First-principles data

- W(110) (bare) against a-Si₃N₄ terminated by NH₂ at 4.3 per nm² and NH at 4.3 per nm², initial uptake of HfCl4 after the inhibitor 1,3-diisopropylimidazol-2-ylidene (100 Pa; a layer with a one-molecule gap in each cell wherever it stays), precursor pressure of 10 Pa: transition-state theory on optB88-vdW//r2SCAN+rVV10 (no better than guessing on published processes) (remark: r2SCAN+rVV10 missed its lab check on sticking probabilities; first steps on ideal surfaces, not a film's selectivity; one patch of a glass that a learned potential made; the slab has a lower form; this approach missed its lab check on selectivity; uptake on Si3N4 may be too high; uptake on W(110) may be too high) log10 of the uptake rate on W(110) over that on Si3N4 (150 °C) 0.0, log10 of the uptake rate on W(110) over that on Si3N4 (250 °C) 0.0, log10 of the uptake rate on W(110) over that on Si3N4 (350 °C) 0.0